Calculated properties

SrBr2·H2O (Pnma, No. 62), hole-type charge carriers | r2SCAN with spin–orbit coupling | Seebeck coefficient at 900 K (doping 1e+18 per cm³) 727 μV/K | Seebeck coefficient at 900 K (doping 1e+19 per cm³) 529 μV/K | Seebeck coefficient at 900 K (doping 1e+20 per cm³) 334 μV/K | Seebeck coefficient at 900 K (doping 1e+21 per cm³) 157 μV/K